Within PBEsol, Si incorporated on the P sublattice (Si_{P}) (site 2 of 2) in Cu₃O₈P₂ (R3) (1 in 4) (remark: not the ground state) is found to have a total magnetic moment per cell of 5 μB and a maximum atom-resolved spin moment of 0.568 μB.

Within r²SCAN+rVV10, Cr substituting for Mg in MgMoN2 (P63/mmc) (1 in 8) is found to have a total magnetic moment per cell of 4 μB and a maximum atom-resolved spin moment of 3.005 μB.

A neutral W monovacancy (V_{W}) in FeLiO₈W₂ (C2/c) (48-atom cell) was studied in PBEsol (remark: not the ground state), where its total magnetic moment per cell equals 14 μB and its maximum atom-resolved spin moment equals 2.883 μB.

Within PBEsol, Ca incorporated on the Ta sublattice (Ca_{Ta}) in trirutile MgO₆Ta₂ (1 in 8) (remark: doubtful: the moment doesn't fit the electron count, so bands are partly filled on this k-mesh) is found to have a total magnetic moment per cell of 1.891 μB and a maximum atom-resolved spin moment of 0.479 μB.

A neutral Ru-on-Al antisite (Ru_{Al}) (site 2 of 2) in AlBa₂O₆Ru (R3̄m) (40-atom cell) was studied in MS0 (remark: not the ground state), where its total magnetic moment per cell equals 11 μB and its maximum atom-resolved spin moment equals 1.923 μB.

Nb incorporated on the vanadium sublattice (Nb_{V}) (15-fold site) in hexagonal Si₃V₅ (1 in 20) was studied in PBEsol (remark: doubtful: two programs disagree under PBEsol), where its total magnetic moment per cell equals 0.000 μB.

Ag incorporated on the Pd sublattice (Ag_{Pd}) in BaCl₄Pd (Pbcn) (1 in 4) was studied in r2SCAN, where its total magnetic moment per cell equals 1 μB and its maximum atom-resolved spin moment equals 0.372 μB.

Within PBEsol+SOC, a neutral Fe vacancy in Mn2FeTaO6 (R3) (40-atom cell) (remark: doubtful: the moment doesn't fit the electron count, so bands are partly filled on this k-mesh) is found to have a total magnetic moment per cell of 15.89 μB, a maximum atom-resolved spin moment of 4.336 μB and a magnitude of the largest atomic orbital magnetic moment of 0.037 μB.

Within WC, Ni incorporated on the Co sublattice (Ni_{Co}) in CoCr₂GaO₆ (R3) (25% Ni) is found to have a total magnetic moment per cell of 25 μB and a maximum atom-resolved spin moment of 2.722 μB.

Within LDA+U, Cl incorporated on the F sublattice (Cl_{F}) in CrF₄Sr (I4/mcm) (1 in 16) is found to have a total magnetic moment per cell of 16 μB and a maximum atom-resolved spin moment of 3.808 μB.

A neutral Ga vacancy in InGa2AlSb4 (P-4m2) (32-atom cell) was studied in r²SCAN+rVV10 (remark: doubtful), where its total magnetic moment per cell equals 0.247 μB and its maximum atom-resolved spin moment equals 0.024 μB.

S incorporated on the Cl sublattice (S_{Cl}) (12-fold site) in Ba₂Cl₆Sr (P6̄2m) (2.78% S) was studied in BLYP+D3, where its total magnetic moment per cell equals 1 μB and its maximum atom-resolved spin moment equals 0.747 μB.